- InGaZnO₄ (amorphous), reaction Ga-O + NH3 → Ga-NH2 + H-O of one molecule with one Ga-O bond, one scissile bond (2 Å, chosen for a low TS), attacked Ga center bound to 5 O, leaving-group O to 2 Ga and 2 In at 93°, 100° and 121° to the scissile bond: transition-state theory on r2SCAN+rVV10 (remark: not checked against measurements; a learned potential made the glass; other bonds change too; may be several orders of magnitude too high; the search is unsure in glasses with a metal; rough, as the saddle's unstable mode wasn't resolved; the attacked bond doesn't fully break; no tunnelling or back reaction) log₁₀ k_eff (effective rate per bond in s⁻¹, equilibrium with 1 bar gas, 25 °C) -5.3
- amorphous SiO₂ network averaging 1/6 OH group per Si atom (model stoichiometry Si₃₆O₇₅H₆), reaction Si-OH + CH3OH → Si-OCH3 + H2O of one molecule with one Si-OH bond, at one typical 1.61 Å bond of the attacked SiO4 unit, leaving O attached to 1 H and 1 Si, its other bond at 123° to this one: transition-state theory on r2SCAN+rVV10 (remark: not checked against measurements; the glass is a bond-switching model; other bonds change too; no tunnelling or back reaction) log₁₀ k_eff (effective rate per bond in s⁻¹, equilibrium with 1 bar gas, 400 °C) -4.0, log₁₀ k_eff (effective rate per bond in s⁻¹, equilibrium with 1 bar gas, 900 °C) -0.6